Computed values

formula, symmetry, functional, result
Mg2AgAl, "P63/mmc, no. 194", TPSS, DOS near EF (about ±0.2 eV) 0.297 states/eV per atom
Co2Sn3Pb, "Fmm2, no. 42", DFT (r2SCAN), DOS near EF (about ±0.2 eV) 0.496 states/eV per atom; shear modulus (VRH average) 52.65 GPa; Hill-averaged Young's modulus 135.4 GPa; Poisson's ratio (Voigt–Reuss–Hill average) 0.286; isotropic aggregate VP 4.169 km/s; shear sound speed (polycrystalline) 2.283 km/s